Simulation summary

BEEF-vdW run on monoclinic Cd₃Mg₂Se₂Te₃ (Cm, monoclinic) (remark: doubtful) finished: hole mass (harmonic mean over directions) = 0.539 m_e
r²SCAN run on tetragonal Al₂CaTe₄ (I422, tetragonal) finished: hole mass (harmonic mean over directions) = 0.511 m_e
r2SCAN+D3(BJ)-ATM run on ZrPt4S5Se5 (Cm), sheet, 2 layers finished: hole mass (harmonic mean over directions) = 1.052 m_e
r2SCAN+D3(BJ)-ATM run on cubic CdMgRb₂F₆ (Fm3̄m, cubic) (remark: doubtful) finished: hole mass (harmonic mean over directions) = 6.830 m_e
r²SCAN run on Sc2Te3 (R-3c) finished: hole mass (harmonic mean over directions) = 0.189 m_e
LDA run on trigonal SiBiTe₃ (P3̄1m, trigonal), two-dimensional crystal, 2 layers finished: hole mass (harmonic mean over directions) = 0.500 m_e
r²SCAN run on Li4Pb2SnGeS4Se4 (P2) finished: hole mass (harmonic mean over directions) = 0.677 m_e
SCAN+rVV10 run on orthorhombic Cs₃H₂F (Immm, orthorhombic) finished: hole mass (harmonic mean over directions) = 1.226 m_e